Computed values

Nb4InB2P in P-6m2, #187, (11-20) slab, 4.9 Å thin film by SG4 (remark: doubtful: it includes the strain energy of another functional's geometry) → γ_surf 2.89 J m-2
VAu in P2_1/m, #11, (010) slab, 6.9 Å thin film by r2SCAN meta-GGA → γ_surf 1.50 J m-2
CoCu3Al in I4mm, (110) surface, 3.8 Å film by DFT (PBEsol) → γ_surf 1.69 J m-2
Fe3Ni in R-3m, #166, (0001) slab, 6.5 Å thin film by DFT-LDA (remark: doubtful: it includes the strain energy of another functional's geometry) → γ_surf 3.10 J m-2
Fe5Pt3PdNi in P4mm, (110) surface, 3.8 Å film by r2SCAN meta-GGA → γ_surf 2.14 J m-2
Mg2Cd3S4Se in Imm2, #44, (100) slab, 8.2 Å thin film by PET-OMat-S (machine-learned potential) → γ_surf 0.40 J m-2
Zr2PtPdGa2 in P-6m2, #187, (11-20) slab, 6.7 Å thin film by DFT (PBEsol) → γ_surf 1.99 J m-2
SrCaTi2O6 in I-42m, #121, (100) slab, 10.8 Å thin film by r2SCAN meta-GGA → γ_surf 1.13 J m-2
Ta2MoO6 in P4_2/mnm, #136, (001) slab, 17.0 Å thin film by DFT-LDA (remark: doubtful: it includes the strain energy of another functional's geometry) → γ_surf 2.59 J m-2
Pt2Pd7 in P-31m, #162, (11-20) slab, 9.5 Å thin film by DFT (PBEsol) → γ_surf 1.96 J m-2
Ta3VW4 in P4/mmm, #123, (110) slab, 9.0 Å thin film by PET-OMAD-S (machine-learned potential) → γ_surf 3.06 J m-2
Pb2SnS3 in Immm, #71, (100) slab, 8.3 Å thin film by DFT-LDA → γ_surf 0.50 J m-2
KCd2Zn2As3 in R-3m, #166, (11-20) slab, 4.2 Å thin film by DFT (PBEsol) → γ_surf 0.42 J m-2
Pb5CdS6 in C2/m, #12, (010) slab, 18.5 Å thin film by r2SCAN meta-GGA → γ_surf 0.43 J m-2
Hf2Ru in P4/mmm, #123, (110) slab, 6.8 Å thin film by PET-MAD-S 1.6 (machine-learned potential) → γ_surf 2.25 J m-2
Y5InAl4 in P4/mmm, #123, (110) slab, 7.6 Å thin film by r2SCAN meta-GGA → γ_surf 1.15 J m-2